Simulation summary

CoNi3Ge2Si2 (space group Amm2), neutral Si vacancy defect (10-fold site), vs. pure elements, 32 atoms/cell by DFT (LDA) (remark: doubtful: it includes the strain energy of another functional's geometry) -> energy of formation 2.62 eV
Y2AgSe (space group Cmcm) by PET-OMAD-S (machine-learned potential) -> formation energy per atom -1.09 eV per atom
ordered Hf0.5Ti0.5SSe (space group C2/m), 2D form, 4L by SCAN+rVV10 -> electron affinity χ 5.58 eV
La2Pd6Al, slab cut parallel to the (10-10) plane, roughly 10 angstroms thick, using the ordered phase's crystallographic axes by DFT (r2SCAN) -> electron work function 3.27 eV
famatinite Cu3SbS4 (space group I-42m), Cr substituting for Sb, 1 in 4 by r2SCAN+rVV10 -> N(E) within ~0.4 eV of EF 0.396 states/eV per atom, spin polarization near the Fermi level 10.43 %, M_tot per cell 1.702 μ_B, maximum atom-resolved spin moment 2.253 μ_B
MnFe5Ni6(100) (space group C2/m), film 18.2 angstroms in thickness by DFT-PBEsol -> electron work function 5.06 eV
ordered Mg0.5Cd0.25Hg0.25Se (space group I-42m), As-for-Se substitution, 1 out of 16 by r2SCAN+D3(BJ)-ATM (remark: doubtful: it includes the strain energy of another functional's geometry) -> substitution energy 2.44 eV
CsMnCrF6 (space group P312), neutral Mn interstitial, vs. pure elements, 27 atoms/cell by DFT (r2SCAN) (remark: doubtful) -> energy of formation 1.61 eV
MoN (space group Pm-3m), C substituting for N, 1 in 12 by DFT (r2SCAN) -> N(E) within ~0.4 eV of EF 0.357 states/eV per atom
Ca4Mg(110) (space group P-42_1c), film 19.9 angstroms in thickness by DFT (r2SCAN) -> γ_surf 0.47 J/m²
TlCdCrCl6 (space group P312) by DFT-PBEsol -> total magnetic moment per atom 0.33 μB per atom
BaMgBiH (space group P3m1) by SCAN -> hole eff. mass (directional harmonic avg.) 0.541 m_e